Simulation summary

LaHfTaO6 (lanthanum hafnium tantalum oxide) in P21/c, monoclinic / r2SCAN+rVV10 / crystallographic density D_x: 8.26 g/cm³ / cohesive energy per atom: 7.70 eV/atom
Nb-Mn-Al compound NbMn3Al9 in P63/mmc, hexagonal / r2SCAN / maximum local magnetic moment: 2.20 Bohr magnetons / magnetisation μ_0M: 0.00 T / absolute value of the spin polarization at E_F: 0.00 % / E(lowest non-FM order) − E(FM): -8 meV per magnetic atom
ordered WGe0.5Si1.5 (100) surface in Pmma, orthorhombic / r2SCAN / E_surf: 2.2 J/m2
C3Nb4Si MAX phase / isotropic Eliashberg theory in r2SCAN / isotropic Eliashberg T_c (r2SCAN): 10.7 K
ordered Ge0.75Si0.25 in Pmma, orthorhombic / r2SCAN / ΔH_f: 0.0 eV/atom
Na2O7Se2 (010) surface in P-1, triclinic / r2SCAN / ionisation energy: 8.0 eV
antiperovskite Li3OBr in Pm-3m / r2SCAN / crystallographic density D_x: 3.14 g/cm³ / cohesive energy per atom: 3.63 eV/atom
Sr2In3N2 (strontium indium nitride) in Pmmn, orthorhombic / r2SCAN / cell volume per atom: 24 Å³/atom
Ti3Ta2NbMn6Ge5Si in Amm2 / r2SCAN / maximum local magnetic moment: 3.23 Bohr magnetons / magnetisation μ_0M: 0.70 T / absolute value of the spin polarization at E_F: 2 % / E(lowest non-FM order) − E(FM): 54 meV per magnetic atom
Na3As-type Li3P / HSE06 / calculated minimum direct energy gap: 2.82 eV
As2Te3 in Cmc21, orthorhombic / r2SCAN+D4 / net spin moment: 0.0 μ_B/atom
Ti4Si (titanium silicide) in Pbcm, orthorhombic / r2SCAN / calculated band-gap energy: 0.0 eV